Calculations on an N atom (bonded to 2 C and Zr, and to Si of the surface) of intact adsorbed Zr(NMe2)4 on α-cristobalite SiO2(101) with 4.9 F per nm² (coverage 0.61 per nm²) with HSE06 ΔSCF on r2SCAN+rVV10 geometries (remark: not checked against measurements; at best metastable, as a reacted form is lower) yield a N 1s core-electron binding energy shift (ΔCEBE) from N attached to 2 C and one Zr in gaseous Zr(N(CH3)2)4 of 2.50 eV.
With PBEsol ΔSCF on r2SCAN+rVV10 geometries, we obtain for an N atom (in C11H24N3Zr; bonded to H, 2 C and Zr; donating an H bond to O) of reacted ZrCp(NMe2)3 (turned into C11H24N3Zr (with H from the slab, on O)) on a-Al2O3 functionalized with OH at 7.2 groups/nm² (at a coverage of 0.45/nm²) (remark: not checked against measurements; one small patch, and a learned potential made the glass; the surface is metastable, as it has a lower form; other products may be lower) a shift in N 1s binding energy from N bonded to 2 C and Zr in gas-phase ZrCp(NMe2)3 (mean over 3 atoms) of 1.81 eV.
With r2SCAN ΔSCF, we obtain for a pair made of a Si-on-B substitution and a Si-on-B substitution in cubic BN (charge 0, atom: N with 2 B at 1.48 Å and 2 Si at 1.74 Å, 1.7 Å from the defect) (remark: such values missed their lab check) a N 1s core-level binding energy shift from the defect-free crystal of -0.94 eV, an initial-state contribution to the N 1s core-level shift relative to the perfect crystal of -0.72 eV and a final-state contribution to the N 1s core-level shift relative to the perfect crystal of -0.22 eV.
Calculations on an N atom (in C9H17N2Zr; bonded to 2 C and Zr) of reacted ZrCp(NMe2)3 (split into C9H17N2Zr (on Mo and O) and C2H6N (on Mo)) on Mo(110) with half a monolayer of O adsorbed at three-fold hollows in a (2×1) pattern (at a coverage of 0.89/nm²) with r2SCAN ΔSCF on r2SCAN+rVV10 geometries (remark: not checked against measurements; other products may be lower) yield a core-level N 1s binding-energy shift (relative to N bonded to 2 C and Zr in gaseous ZrCp(NMe2)3, a mean over 3 such atoms, after adding the adsorbate-free surface's work function) of 0.22 eV, an initial-state part of the N 1s shift (relative to N bonded to 2 C and Zr in gaseous ZrCp(NMe2)3, a mean over 3 such atoms, after adding the adsorbate-free surface's work function) of 1.95 eV and a final-state (screening) part of the N 1s shift (relative to N bonded to 2 C and Zr in gaseous ZrCp(NMe2)3, a mean over 3 such atoms, after adding the adsorbate-free surface's work function) of -1.73 eV.
Calculations on Li on Ga's site next to interstitial Li in wurtzite GaN (P63mc) (charge -1, atom: N with 3 Ga at 1.90 to 1.92 Å and 2 Li at 1.90 to 2.23 Å, 1.9 Å from the defect) with r2SCAN ΔSCF (remark: such values missed their lab check) yield a N 1s core-level binding energy shift from the defect-free crystal of -1.06 eV, an initial-state contribution to the N 1s core-level shift relative to the perfect crystal of -1.15 eV and a final-state contribution to the N 1s core-level shift relative to the perfect crystal of 0.09 eV.
Calculations on Ge on Si's site next to Ge on Si's site in beta-Si3N4 (P63/m) (charge -2, atom: N with 1 Si at 1.68 Å and 2 Ge at 1.78 to 1.97 Å, 1.8 Å from the defect) with PBEsol ΔSCF on r2SCAN geometries (remark: such values missed their lab check) yield a nitrogen 1s core-electron binding energy minus its value at the same site in the defect-free lattice of -1.90 eV and a N 1s XPS chemical shift vs. the mean of all nitrogen sites in the defect-free crystal of -1.80 eV.
With r2SCAN ΔSCF on r2SCAN+rVV10 geometries, we obtain for an N atom (bonded to N and C, and to Ge of the surface) of intact adsorbed benzotriazole on clean Ge(100)-p(2×2) surface with asymmetric dimers (at a coverage of 0.78/nm²) (remark: not checked against measurements; less sure, as electrons probably drifted into a level that the hole pulls down) a core-level N 1s binding-energy shift (relative to N bonded to N and C in gaseous benzotriazole) of 0.56 eV and a final-state (screening) part of the N 1s shift (relative to N bonded to N and C in gaseous benzotriazole) of -2.26 eV.
Calculations on an N atom (in C6H18N3Sn; bonded to 2 C and Sn; accepting an H bond from O) of the adsorbed product of the step O-H* + Sn(NMe2)4 → O-Sn(NMe2)3* + HNMe2 on hydroxylated (-111) surface of monoclinic HfO2 (2.3 terminal OH/nm², 2.3 bridging OH/nm², 2.3 H2O/nm²) (at a coverage of 0.76/nm²) with PBEsol ΔSCF on r2SCAN+rVV10 geometries (remark: not checked against measurements; the product may have lower forms) yield a N 1s core-level shift (CLS) referenced to N with 2 C and one Sn as bonded neighbors in the isolated Sn(NMe2)4 molecule of -0.81 eV.
With HSE06 ΔSCF, we obtain for an N atom (bonded to 1 Al at 1.93 Å, 1 Si at 1.97 Å and 3 Ga at 1.97 to 2.31 Å; bonded to the added Si; 3.6 Å into the Al0.25Ga0.75N from the interface at the metal face (0001) of Al0.25Ga0.75N) at a Ga dangling bond (backed by three N) with Si in place of the Ga (charge +2; 1.6 Å into the Al0.25Ga0.75N from the interface at the metal face (0001) of Al0.25Ga0.75N) in a stack of SiO2 on polar Al0.25Ga0.75N surfaces (remark: atoms' shifts narrowly missed their lab check; one small model of the interface) a N 1s binding energy shift referenced to the average in the interior of defect-free Al0.25Ga0.75N of 1.51 eV.
With HSE06 ΔSCF on r2SCAN+rVV10 geometries, we obtain for an N atom (in C4H12N2Zr; bonded to 2 C and Zr, and to Ga of the surface) of the adsorbed product of the step O-H* + O-Zr(NMe2)3* → (O)2Zr(NMe2)2* + HNMe2 (earlier: Zr(NMe2)4 binds at O-H and loses NMe2 as HNMe2) on a-InGaZnO4 functionalized with OH at 6.9 groups/nm² (at a coverage of 0.86/nm²) (remark: not checked against measurements; one small patch, and a learned potential made the glass; the surface is metastable, as it has a lower form; the product may have lower forms) a N 1s core-electron binding energy shift (ΔCEBE) from N attached to 2 C and one Zr in gaseous Zr(N(CH3)2)4 of 0.39 eV.
With PBEsol ΔSCF on r2SCAN+rVV10 geometries, we obtain for an N atom (in H3N2; bonded to H and N, and to 2 Al of the surface) of the adsorbed product of the step N2H4 → NHNH2* + H* (N2H4 dissociates at a bond to H) on clean Al(111) (at a coverage of 0.91/nm²) (remark: not checked against measurements; the product may have lower forms) a work-function-corrected N 1s BE shift (adsorbate-free surface Φ added) relative to N bonded to 2 H and N in gas-phase N2H4 of -1.91 eV.
With HSE06 ΔSCF on r2SCAN geometries, we obtain for a pair made of a N-on-C substitution and an O-on-C substitution in 4H-SiC (4H polytype, charge -1, on the C site with 4 Si at 1.89 Å and the C site with 4 Si at 1.88 to 1.90 Å, atom: N with 3 Si at 1.74 to 1.79 Å, part of the defect) (remark: such values missed their lab check) a N 1s BE shift referenced to the nitrogen-on-carbon defect with charge +1 of -2.51 eV.
Calculations on an N atom (bonded to N, and to 2 Cu of the surface) of intact adsorbed N2O on clean Cu(100) (at a coverage of 0.99/nm²) with PBEsol ΔSCF on r2SCAN+rVV10 geometries (remark: not checked against measurements; at best metastable, as a reacted form is lower) yield a N 1s XPS BE shift (ref. N bonded to N in N2O gas, adsorbate-free surface WF added) of -6.26 eV.
With PBEsol ΔSCF on r2SCAN+rVV10 geometries, we obtain for an N atom (bonded to 2 C and Zr) of intact adsorbed Zr(NMe2)4 on clean W(110) (at a coverage of 0.88/nm²) (remark: not checked against measurements; at best metastable, as a reacted form is lower; the hole is probably overscreened in this small cell; a charge-transfer final state, so the main line may lie higher) a N 1s XPS chemical shift vs. N bonded to 2 C and Zr in gas-phase Zr[N(CH3)2]4 (adsorbate-free surface work function added) of 0.17 eV.
With PBEsol ΔSCF on r2SCAN geometries, we obtain for an N atom (bonded to 5 Ti at 2.04 to 2.11 Å; 2.1 Å from the defect's centre; 2.2 Å into the electrode from the electrode's outer plane) at a Ti vacancy (in the electrode's outer plane) in a stack of amorphous SiO2 between TiN(001) electrodes with 1.7 more O per nm² (remark: atoms' shifts narrowly missed their lab check; one small model of the interface) an E_B(N 1s, with defect) − E_B(N 1s, same atom without defect) of -0.71 eV, an initial-state N 1s binding energy shift relative to the same atom in the defect-free structure of -0.65 eV and a final-state relaxation contribution to the N 1s BE shift vs. the same atom with no defect of -0.06 eV.
Calculations on an N atom (bonded to 1 Si at 1.68 Å and 3 Ga at 2.05 to 2.07 Å; bonded to the added Si; 1.4 Å into the GaN from the interface at the Ga face (0001) of GaN) at a Ga dangling bond (backed by three N) with Si in place of the Ga (charge +2; 1.3 Å into the GaN from the interface at the Ga face (0001) of GaN) in a stack of SiO2 on polar GaN surfaces with r2SCAN ΔSCF on HSE06 geometries (remark: atoms' shifts narrowly missed their lab check; one small model of the interface) yield a N 1s binding energy shift referenced to the average in the interior of defect-free GaN of 1.46 eV.
With PBEsol ΔSCF on r2SCAN+rVV10 geometries, we obtain for an N atom (bonded to H, C and Si, and to Zr of the surface) of intact adsorbed SiH2(NHtBu)2 on clean (-111)-oriented monoclinic ZrO2 surface (at a coverage of 0.75/nm²) (remark: not checked against measurements) a core-level N 1s binding-energy shift (relative to N bonded to H, C and Si in gaseous SiH2(NHtBu)2) of -0.01 eV.
Calculations on an N atom (bonded to 1 Al at 1.90 Å and 3 Ga at 1.95 to 2.00 Å; 3.1 Å from the defect's centre; 6.1 Å into the Al0.25Ga0.75N from the interface at the Ga face (0001) of GaN) at an N vacancy (charge 0; spin moment 1 μB; 6.1 Å into the Al0.25Ga0.75N from the interface at the Ga face (0001) of GaN) in a stack of pseudomorphic Al0.25Ga0.75N on GaN(0001) with r2SCAN ΔSCF on HSE06 geometries (remark: atoms' shifts narrowly missed their lab check; one small model of the interface; the alloy is an ordered stand-in; the mean of any spin-split line; includes this model's interface dipole) yield a N 1s binding energy shift referenced to the average in the interior of defect-free GaN of -0.11 eV.
With r2SCAN ΔSCF on r2SCAN+rVV10 geometries, we obtain for an N atom (in a molecule with no bond to the surface; bonded to 2 C and Si) of intact adsorbed SiH3(NiPr2) on clean Rh(111) (at a coverage of 1.01/nm²) (remark: not checked against measurements; at best metastable, as a reacted form is lower; the hole is probably overscreened in this small cell) a ΔBE(N 1s) vs. N bonded to 2 C and Si in SiH3(NiPr2)(g) (adsorbate-free surface work function added) of -0.59 eV and a final-state (screening) part of the N 1s shift (relative to N bonded to 2 C and Si in gaseous SiH3(NiPr2), after adding the adsorbate-free surface's work function) of -1.52 eV.
With r2SCAN ΔSCF on HSE06 geometries, we obtain for an N atom (bonded to 1 N at 1.52 Å, 2 Si at 1.90 to 1.92 Å and 1 Ga at 2.13 Å; 0.0 Å from the defect's centre; 1.4 Å into the amorphous Si3N4 from the interface at the metal face (0001) of Al0.25Ga0.75N) at an N dangling bond (backed by two Si and one Ga) (charge +1; 1.4 Å into the amorphous Si3N4 from the interface at the metal face (0001) of Al0.25Ga0.75N) in a stack of Si3N4 on polar Al0.25Ga0.75N surfaces (remark: atoms' shifts narrowly missed their lab check; one small model of the interface; includes this model's interface dipole) a N 1s binding energy shift referenced to the average in the interior of defect-free Al0.25Ga0.75N of 2.67 eV.
Calculations on a P-on-N substitution in wurtzite AlN (No. 186) (charge +4, atom: N with 1 P at 1.76 Å and 3 Al at 1.87 to 1.98 Å, 1.8 Å from the defect) with PBEsol ΔSCF on r2SCAN geometries (remark: such values missed their lab check; metastable, as the same atoms form a lower defect; an unsure alignment) yield a N 1s core-level binding energy shift from the defect-free crystal of 3.01 eV.
Calculations on an N atom (bonded to 4 Ga at 1.87 to 1.97 Å; 3.1 Å from the defect's centre; 1.7 Å into the GaN from the interface at the Ga face (0001) of GaN) at an N vacancy with added F (charge +2; 1.3 Å into the GaN from the interface at the Ga face (0001) of GaN) in a stack of Al2O3 on GaN(0001) with HSE06 ΔSCF (remark: atoms' shifts narrowly missed their lab check; one small model of the interface; the glass has partly ordered) yield an E_B(N 1s, with defect) − E_B(N 1s, same atom without defect) of 0.99 eV.
With PBEsol ΔSCF on r2SCAN+rVV10 geometries, we obtain for an N atom (in C8H21N2Si; bonded to H, C and Si; donating an H bond to O) of reacted SiH2(NHtBu)2 (split into C8H21N2Si (on Cu and O) and OH (with O from the slab, with no bond to the surface)) on clean Cu2O(111) slab (at a coverage of 0.81/nm²) (remark: not checked against measurements; another termination may be more stable; the surface is metastable, as it has a lower form; includes a rearrangement of the slab; other products may be lower) a core-level N 1s binding-energy shift (relative to N bonded to H, C and Si in gaseous SiH2(NHtBu)2) of -0.09 eV.
Calculations on an N atom (bonded to 3 Si at 1.70 to 1.71 Å; 3.3 Å from the defect's centre; 5.6 Å into the amorphous Si3N4 from the other interface) at a Si dangling bond (backed by three N) (charge -1; 6.9 Å into the amorphous Si3N4 from the interface) in a stack of SiO2 film on Si3N4 with HSE06 ΔSCF (remark: atoms' shifts narrowly missed their lab check; one small model of the interface) yield an E_B(N 1s, with defect) − E_B(N 1s, same atom without defect) of -0.64 eV.